Calculations on a surface Hf atom (bonded to 6 O, and to Br of the adsorbate; 1.6 Å below the adsorbate-free surface's top heavy atom; one of 3 alike) beside intact adsorbed HfBr4 on hydroxylated monoclinic HfO2(-111), with 2.3 terminal OH and 2.3 bridging OH per nm² (coverage 0.76 per nm²) with HSE06 ΔSCF on r²SCAN+rVV10 geometries (remark: its lab check passed, but had no case like this; its calibration, in a metal, may not carry over; at best metastable, as a reacted form is lower; a bond of the surface opens; less sure for a transition metal in a compound) yield a Hf 4f7/2 binding energy (referenced to the vacuum level of the adsorbate-free surface, calibrated to one measured line) of 21.45 eV.
With rev-vdW-DF2, we obtain for free-standing single layer of 1T-SnS2 with one adsorbed nitrogen atom (remark: the same atoms are lower as another defect; such values missed their lab check) an E(0/-) - E_VBM of 1.29 eV, an E_CBM - E(0/-) of 0.20 eV and an absolute (0/-1) transition level (vacuum level = 0) of -5.66 eV.
With ωB97M(2)//PBE0-D3(BJ), we obtain for the gas-phase reaction TaF4(OEt) → TaF3(OEt) + F a bond dissociation energy at 298 K (as an enthalpy) of 583.0 kJ mol⁻¹.
With RPBE ΔSCF on r²SCAN+rVV10 geometries, we obtain for a surface Cu atom (bonded to 9 Cu, and to C of the adsorbate; 0.1 Å above the adsorbate-free surface's top heavy atom; one of 3 alike) beside the adsorbed product of the step Mo(CO)6 → Mo(CO)5* + CO* on clean Cu(111) (at a coverage of 1.14/nm²) (remark: its lab check passed, but had no case like this; the product may have lower forms) a Cu 2p3/2 BE (vs. E_F, one-point calibration to experiment) of 933.00 eV and a Cu 2p3/2 chemical shift referenced to the substrate's own Cu 2p3/2 line of 0.19 eV.
Calculations on an In atom (bonded to 5 O; 3.87 Å from the defect) at an O vacancy holding one H (charge +1; as H on metal; the missing O was bonded to 2 In and 2 Zn; nearest metals Zn at 1.8 Å, Zn at 1.9 Å, In at 2.0 Å, In at 2.6 Å and In at 3.7 Å) in a-In–Ga–Zn–O with cation ratio In:Ga:Zn = 4:2:3 with r2SCAN (remark: not checked against measurements; a learned potential made the glass; without the cell's charged background, about 0.2 eV higher per unit of positive charge; with the core hole its sign may differ) yield an In 1s BE shift (initial state only) vs. mean In BE of the defect-free film of -0.06 eV and an In 1s BE shift (initial state only, same atom, defective minus pristine) of 0.04 eV.
Calculations on gaseous SnMe3(CH2tBu) (name: trimethyl(neopentyl)tin) with PBE0-D3(BJ)//ωB97X-D3(BJ) (remark: not checked against measurements) yield a vertical ionization energy of 8.79 eV and an adiabatic IP of 7.93 eV.
Calculations on interstitial C in Ni2Si in Pnma with LAK + defect scattering theory (remark: not checked against measurements) yield a Tr(Δρ_0)/(3c) (c → 0) of 18.2 μΩ cm per at.%.
Calculations on the aqueous cleavage of the Si-C bond of Si(OH)3-CH2Cl (a cluster model of a low-k film, as made or after a plasma) by acid hydrolysis with H3O⁺ (3 further explicit waters, etchant at 1 mol/L, direct path with no adduct) with ωB97M-V/C-PCM//B3LYP-D4 (remark: this method missed its lab check; probably too high, as the hydronium must stay beside the bond) yield a ΔG_RC relative to isolated reactants (T = 25 °C) of 27.7 kJ mol⁻¹, a Gibbs energy of the transition state relative to the separated reactants (Si-O forms, Si-C breaks and 2 H transfers, 25 °C) of 198.5 kJ/mol and a Gibbs free energy of the product complex relative to the separated reactants at 25 °C of -48.0 kJ mol⁻¹.
With B3LYP-D4/C-PCM, we obtain for SiH(OH)2-NHSiH3 (silicon nitride cluster model) + OH⁻ in water at the first intermediate of Si-N cleavage (3 further explicit waters, etchant at 1 mol/L, associative path; at this point: adduct) a r(Si–N_leaving) of 1.761 angstrom.
With LDA, we obtain for sphalerite-type AlN with Mg and Si occupying 4.17% and 4.17% of the cation sublattice, respectively (fully relaxed, single Al44Mg2Si2N48 SQS) (remark: the same calculation in HSE06 missed its lab check) a calculated energy gap (counting any defect levels) of 2.28 eV.
Calculations on amorphous W36Si14N50 with one added Ti atom (starting positions at the largest voids, after relaxation, mean over sites) with PBEsol on r²SCAN geometries (remark: not checked against measurements; a learned potential made the glass; the glass settled further at some sites) yield an E_sol (ref. bulk Ti) of -2.41 eV.
With optB88-vdW//r²SCAN+rVV10, we obtain for the reaction MoCl4* + H2 → MoHCl3* + HCl on hydroxylated monoclinic ZrO2(-111), with 4.5 bridging OH per nm², carrying the product of MoCl5 → MoCl4* + Cl* (1.33 nm² supercell) (remark: not checked against measurements; the precursor's own reaction is doubtful; the reference surface relaxed to a lower form) an energy of the adsorbed products relative to the separated reactants of 1.27 eV, a ΔE, separated reactants → separated products of 1.61 eV and a reaction energy for desorption of the gaseous product of 0.33 eV.
Calculations on the gas-phase dissociative electron attachment e⁻ + SbH2(NMe2) → SbH2 + NMe2⁻ with CCSD(T)//ωB97X-D3(BJ) (remark: not checked against measurements) yield a thermochemical onset at 0 K of 1.56 eV.
Calculations on the 18 O atoms (those within 4 Å of the defect) at an O vacancy holding one H (charge -1; as H on metal; the missing O was bonded to 3 In and 1 Zn; nearest metals In at 1.7 Å, In at 2.1 Å, In at 2.5 Å, In at 2.7 Å and Zn at 3.7 Å) in a-In–Ga–Zn–O with cation ratio In:Ga:Zn = 3:1:2 with r2SCAN (remark: not checked against measurements; a learned potential made the glass; it may ionize in a larger cell; metals trap two of the electrons, and in HSE06 such forms are almost never as stable as charge +1; without the cell's charged background, about 0.2 eV higher per unit of positive charge) yield a mean O 1s ΔBE (initial state, same atoms, defective minus defect-free) of 0.02 eV.
With LAK on r²SCAN geometries, we obtain for an In atom (bonded to 5 O; 3.51 Å from the defect) at an O vacancy holding one H (charge -1; as H on metal; the missing O was bonded to 4 In; nearest metals In at 2.1 Å, In at 2.3 Å, In at 2.3 Å, In at 2.6 Å and Ga at 3.1 Å) in In-Ga-O in the amorphous phase (In:Ga at. ratio 1:1) (remark: such values missed their lab check, which had only other elements; a learned potential made the glass; it may ionize in a larger cell; metals trap two of the electrons, and in HSE06 such forms are almost never as stable as charge +1) a C_Q(¹¹⁵In) of -185 MHz.
Calculations on the aqueous oxidation of the Si-C bond of Si(OSiH3)3-CH3 (a cluster model of a low-k organosilicate) by H2O2 with F⁻ (+3 explicit H2O, [preassociated etchant] = 1 M, stepwise oxidation) with ωB97M-V/SMD//B3LYP-D4 (remark: this method missed its lab check) yield an electronic energy change on forming the reactant complex from the isolated reactants of -28.7 kJ mol⁻¹, a relative electronic energy of TS1 (Si–O formation and H transfer, separated reactants set to zero) of 17.5 kJ mol⁻¹, an electronic energy of the intermediate adduct with respect to the isolated reactants of 6.6 kJ mol⁻¹, an electronic energy of the second transition state relative to the separated reactants (C-O forms, Si-C breaks, O-O breaks and H transfer) of 96.8 kJ/mol and an E_elec(PC) rel. to isolated reactants of -375.7 kJ mol⁻¹.
Calculations on Cl at O's lattice site in an m-HfO2(010) stack between W(110) electrodes (1.9 angstrom from the electrode's outer atomic plane at interface no. 1, bonding partners 1 Hf and 2 W, 9.4×10¹³ per square centimetre) with r2SCAN (remark: one site in one model; includes another atom's leaving its site) yield a defect-to-electrode electron transfer (Bader charge analysis) of 0.28, a nearest-neighbour distance of the Cl atom (Cl–W) of 2.49 angstrom and a net Bader charge of the Cl atom of -0.79 e.
With ωB97X-V, we obtain for the product complex of the gas-phase abstraction Ni(tmeda)Cl2 + SiH3 → Ni(tmeda)Cl + SiH3Cl (doublet; tmeda: tetramethylethylenediamine) a Ni···Si separation in the additional bonding contact between the reactants of 2.51 angstrom, a Mayer bond order (MBO) of the additional Ni–Si bond linking the reactants of 0.31, a Ni···H separation in the additional bonding contact between the reactants of 1.71 angstrom, a Mayer bond order (MBO) of the additional Ni–H bond linking the reactants of 0.28, a Cl···Si separation in the additional bonding contact between the reactants of 2.74 angstrom and a Mayer bond order (MBO) of the additional Cl–Si bond linking the reactants of 0.29.
Calculations on interstitial H in wurtzite AlN in P63mc (net spin 0 μB at charge +1 and 1 μB at charge 0, in a metastable form at charge +1) with r2SCAN (remark: one charge is never the lowest (negative U); such values missed their lab check) yield a Franck–Condon shift d_FC in charge state +1, from the geometry of charge state 0 of 3.22 eV.
Calculations on an Al_Si center in quartz (SiO2) in P3221, #154 (M_tot = 2 μ_B at q = +1, M_tot = 1 μ_B at q = 0) with HSE06 (remark: from an extrapolated curve; such values missed their lab check) yield a Franck–Condon shift d_FC in charge state +1, from the geometry of charge state 0 of 0.91 eV and a mean number of phonons emitted (Huang–Rhys factor) on relaxing in charge state +1 from the charge 0 geometry of 24.
Calculations on the reaction SiH2(g) + CH3* → CH2(SiH3)* (insertion in a surface bond) at a surface C atom at a step's edge on otherwise hydrogen-covered (0001) face of 4H-SiC with bilayer steps (with an H-terminated C neighbour, 2.62 nm² supercell) with transition-state theory on ωB97M-V//r²SCAN+rVV10 (remark: not checked against measurements; a structure isn't fully relaxed) yield a log10 of the number of barrier crossings per second per free site from the gas at 1 Torr, 1100 °C of -0.4, a log10 of the number of barrier crossings per second per free site from the gas at 1 Torr, 1350 °C of 0.2 and a log10 of the number of barrier crossings per second per free site from the gas at 1 Torr, 1600 °C of 0.6.
Calculations on the reaction Ta-N + HF → Ta-F + H-N of one molecule with one Ta-N bond in a-Ta3N5 (at one representative 2.16 Å Ta–N bond, attacked Ta coordinated by 7 N, leaving N by 4 Ta at 101°, 102° and 138° to that bond) with r²SCAN+rVV10 (remark: a learned potential made the glass) yield a calculated Γ-point band gap of the cell before the molecule is introduced of 1.68 eV.
Calculations on an adlayer of Me-amd on Al/Ni-terminated NiAl(110) (1.64 nm² cell, Me-amd: N,N'-dimethylacetamidinate) with rev-vdW-DF2 (remark: not checked against measurements) yield a Ē_f per adsorbate (θ = 0.6 nm⁻², zero of energy: CH4(g), NH3(g), H2(g)) of 3.16 eV, a Ē_f per adsorbate (θ = 1.2 nm⁻², zero of energy: CH4(g), NH3(g), H2(g)) of 3.17 eV, a Ē_f per adsorbate (θ = 1.8 nm⁻², zero of energy: CH4(g), NH3(g), H2(g)) of 3.20 eV, a Ē_f per adsorbate (θ = 2.4 nm⁻², zero of energy: CH4(g), NH3(g), H2(g)) of 3.20 eV, a Ē_f per adsorbate (θ = 3.0 nm⁻², zero of energy: CH4(g), NH3(g), H2(g)) of 3.26 eV and a Ē_f per adsorbate (θ = 3.7 nm⁻², zero of energy: CH4(g), NH3(g), H2(g)) of 3.40 eV.
Calculations on an In atom (neighbours O at 2.03, 2.03, 2.09 and 2.41 Å; nearest metal In at 2.83 Å; 3.02 Å from the defect) at an O vacancy holding one H (charge 0; as H on metal; the missing O was bonded to 1 In, 1 Ga and 1 Zn; nearest metals Zn at 1.4 Å, Ga at 2.0 Å, In at 3.0 Å, In at 3.2 Å and Ga at 3.3 Å) in a-InGaZnO4 cooled at a rate of 270 × 10¹² K/s with LAK on r²SCAN geometries (remark: not checked against measurements; a learned potential made the glass; it may ionize in a larger cell; the isotropic part lacks core polarization; this form is never the stable one in HSE06) yield an A_iso(¹¹⁵In) of 1281 MHz, a principal ¹¹⁵In hyperfine coupling constant of least magnitude of 1221 MHz, a middle eigenvalue of the In-115 hyperfine matrix (ordered by magnitude) of 1228 MHz and a largest-magnitude principal value of the ¹¹⁵In hyperfine tensor of 1394 MHz.
With r2SCAN, we obtain for polar orthorhombic (Pca21) Hf0.5Zr0.5O2 with Se on 3.12% of the anion sites (fully relaxed, single Hf16Zr16O62Se2 SQS) a direction-averaged clamped-strain static permittivity of 26.1, a static relative permittivity ε_r along the long axis a at constant strain of 22.6, a constant-strain static dielectric constant, b-axis component of 26.8 and a static dielectric constant along the polar c axis at fixed strain of 28.9.
With r2SCAN, we obtain for Pd on Ti's site in rutile TiO2 in P42/mnm (remark: the spin is unsure) a number of unpaired electrons in the 0 charge state of 0.0, a number of unpaired electrons in the -1 charge state of 1, a number of unpaired electrons in the -2 charge state of 2, a Pd site-projected magnetic moment inside the PAW augmentation sphere, defect charge -1 of 0.56 μB and a Pd site-projected magnetic moment inside the PAW augmentation sphere, defect charge -2 of 1.22 μB.
With r²SCAN+rVV10, we obtain for a free-standing (0001) film of 6 cation layers cut from wurtzite (P63mc) ZnO (2×2 cell, with 2 × (F⁻ added on the positive face and H⁺ added on the negative face) per 36 Å² cell) (remark: the same calculation in HSE06 missed its lab check; sensitive to the arrangement of H; the k-mesh can miss a band edge) an ionization energy from the bulk VBM at the positive polar surface of 6.93 eV and a bulk-referenced IP on the negative side of the polarization of 4.84 eV.
Calculations on the gas-phase dissociative ionization e⁻ + W(NtBu)2(NMe2) → W(NtBu)2 + NMe2⁺ + 2 e⁻ with ωB97M-V//ωB97X-D3(BJ) (remark: not checked against measurements; spin-contaminated; a ground state's spin is unsure; the ion is taken intact, though it has a lower isomer) yield a thermochemical onset at 0 K of 12.74 eV.
With RPBE//PBE0-D3(BJ), we obtain for the gas-phase reaction Ta(N(CH3)2)5 → TaH(N(CH3)2)4 + CH3NCH2 (remark: the same calculation in ωB97M-V missed its lab check on main-group barriers) a ΔH‡ at 298 K for one step of 149.3 kJ mol⁻¹.
With rev-vdW-DF2, we obtain for RuH(PF3)4* → RuH(PF3)3* + PF3* on Al-terminated RuAl(100) (remark: this method puts whole depositions too far uphill; an adsorbate has partly split) a reaction energy with each species adsorbed separately of -2.15 eV.
With ωB97M-V/SMD//B3LYP-D4, we obtain for the conversion of Si(OH)3(OSi(OH)3) and H2O into 2 Si(OH)4 in water (1 mol dm⁻³ in pure water, undissociated forms, no explicit solvent) (remark: checked against only a few measurements) a ΔG_rxn at 25 °C of 0.0 kJ mol⁻¹ and an electronic energy difference ΔE_el (products minus reactants) of 18.4 kJ mol⁻¹.
With optB88-vdW//rev-vdW-DF2, we obtain for IrF* + H* -> Ir* + HF* on iridium(111) (remark: this method puts whole depositions too far uphill) a reaction energy with each species adsorbed separately of 1.44 eV.